Computed values

When gaseous HfCl4 (name: hafnium tetrachloride) is calculated with binary-encounter-Bethe (BEB) theory on G0W0 levels//ωB97X-D3(BJ) (remark: not checked against measurements), the total electron-impact ionization cross section at 15 eV is 1.96 Å², the total electron-impact ionization cross section at 20 eV is 6.40 Å², the total electron-impact ionization cross section at 30 eV is 12.0 Å², the total electron-impact ionization cross section at 50 eV is 16.3 Å², the total electron-impact ionization cross section at 70 eV is 17.0 Å² and the total electron-impact ionization cross section at 100 eV is 16.3 Å².